Q: What does HSE12 give for Al$_4$Ta$_2$C$_5$ (space group C2/m)?
A: The density of electronic states g(E) within roughly 0.4 eV on either side of the Fermi level is 0.088 states/eV per atom.

Task: estimate the HSE result for the (110) surface plane of Sc$_2$PdAg (space group Fm$\bar{3}$m) (7.0 Å film).
Answer: density of electronic states g(E) within roughly 0.2 eV on either side of the Fermi level 0.608 states/eV per atom

Task: estimate the GGA-PBEsol result for substitutional Co on the Ni site (8-fold site) in Hf$_2$IrNi$_3$Si$_4$ (space group P$\bar{4}$m2) (1 in 12).
Answer: substitution energy E$_{sub}$ -0.15 eV

Task: estimate the r2SCAN+D3(BJ) result for a neutral S vacancy (site 2 of 3) in TaPt2S3Se3 (space group P3m1) (36-atom cell).
Answer: density of electronic states g(E) within roughly 0.4 eV on either side of the Fermi level 0.323 states/eV per atom

Q: What does BEEF-vdW give for substitutional K on the Ba site in Ba$_2$Pt$_6$GaGe (space group R$\bar{3}$m) (1 in 6)?
A: The substitution energy E$_{sub}$ is 1.79 eV.

Q: What does HISS give for ScCo$_4$Zn (space group F$\bar{4}$3m)?
A: The density of electronic states g(E) within roughly 0.4 eV on either side of the Fermi level is 0.277 states/eV per atom, the near-E$_F$ spin polarization is 41.50 % and the maximum local spin moment is 2.072 Bohr magnetons.

Q: What does HSEsol give for substitutional Pb on the In site (5-fold site) in Ba$_2$Au$_4$In$_3$Sb (space group C222) (1 in 9)?
A: The density of electronic states g(E) within roughly 0.4 eV on either side of the Fermi level is 0.424 states/eV per atom.

Task: estimate the GGA-PBEsol result for pyrochlore scandium disilicate (space group Fd$\bar{3}$m).
Answer: formation energy -3.26 eV atom⁻¹